According to PBE, WC-type HfN (remark: doubtful: it includes the strain energy of another functional's geometry) has an E − E(P63/mmc) of 361.2 meV/atom.

According to PBE+D3(BJ), TiPt₂Se₆ in P3̄m1, trigonal (under biaxial strain of -2.4% in the (0001) plane) has an a-axis length of 3.598 Å, a unit-cell parameter c of 16.12 Å, a density of 8.375 g/cm3, a nearest-neighbor distance averaged over all atoms of 2.517 Å, a minimum first-shell distance around Ti of 2.568 Å and a maximum distance from Ti to its first-shell neighbors of 2.568 Å.

At the LDA level, InSi₂VO₈ in I4̄m2, tetragonal shows a ΔHf of -2.45 eV/atom.

At the PET-OMAD-S (machine-learned potential) level, Sn2GeN4 in P21/m shows a V/N of 15.2 Å^3/atom.

According to PBE, AlN in P6̄m2, hexagonal has a ΔE relative to the WZ phase of 823.2 meV/atom.

At the PBEsol level, Fe₃Co₂Ni in P3̄m1, trigonal shows a V/N of 10.9 Å^3/atom.

According to PBEsol, Pb₂BiVO₆ in P4/mmm, tetragonal (remark: not the ground state) has an a-axis length of 4.152 Å, a unit-cell parameter c of 8.125 Å, a density of 9.133 g/cm3 and a nearest-neighbor distance averaged over all atoms of 2.119 Å.

At the PBE level, β-GaAlO3 in C2/m (+2.4% biaxial strain in the (010) plane) shows an a-axis length of 12.46 Å, a lattice constant b of 2.961 Å, a unit-cell parameter c of 5.924 Å, a density of 4.539 g/cm3, a nearest-neighbor distance averaged over all atoms of 1.889 Å and a minimum first-shell distance around Al of 1.907 Å.